At the LAK level, Zr2CaSrO6 (Imm2, no. 44) (at 15 gigapascals) shows a calculated band gap of 4.7 eV.